Ti2Si2MoC5 in P3m1, No. 156, P3m1 site ordering, fraction of unlike pairs = 25% by GGA-PBEsol → theoretical energy gap 0.00 eV
TaGe2 in Pnma, +0.5% uniaxial strain along [100] by HSE → theoretical energy gap 0.00 eV [experiment: unstrained TaGe2 (C40, P6222): band gap 0 eV (a metal, no gap)]